First-principles data

- V_O–F complex near the Si(001)/Si$_4$O$_5$N$_2$ interface, a-Si$_4$O$_5$N$_2$ side of interface 1, d = 0.6 Å: r²SCAN (remark: one site in one model; the same calculation in HSE06 missed its lab check) transition level above valence band of Si (+1/0) 0.18 eV, transition level above valence band of Si (0/-1) 0.32 eV
- interstitial hydrogen near the interface between Si$_2$N$_2$O and Si(001), Δz = 0.5 Å into Si from interface 1, 1 Si bonded in the +1 state, 1 Si in the -1 state: HISS (remark: one site in one model; includes a wider rearrangement of the stack; not converged with the cell's size; the same calculation in HSE06 missed its lab check) transition level above valence band of Si (+1/-1) 0.98 eV
- an O vacancy with added 2 H near the interface of SiO2 on Si(001) (model 3), 1.8 Å into the amorphous SiO2 from interface 1: r²SCAN (remark: one site in one model; a metastable level in HSE06; the passivant doesn't stay bonded at the defect; the same calculation in HSE06 missed its lab check) transition level above valence band of Si (+2/+1) 0.28 eV
- V_Si–H complex near the interface of Si$_3$N$_4$ on Si(001), z = 1.2 Å into Si, with z = 0 at interface 1: HISS (remark: one site in one model; one charge is only metastable; includes a wider rearrangement of the stack; the same calculation in HSE06 missed its lab check) transition level above valence band of Si (-1/-2) 4.12 eV, transition level above valence band of Si (-1/-3) 3.51 eV
- O vacancy near the interface of HfO2/SiO2 on Si(001) (model 2), within amorphous SiO$_2$, 2.8 Å from interface 3 (second SiO$_2$/HfO$_2$ boundary), 2 Si neighbours at the site: HISS (remark: one site in one model; a metastable level in HSE06; the carrier is trapped on other atoms nearby; its rebonding leaves an atom further out short of a bond; the defect moves or rebonds away from this site; not converged with the cell's size; the same calculation in HSE06 missed its lab check) transition level above valence band of Si (+2/+1) 0.73 eV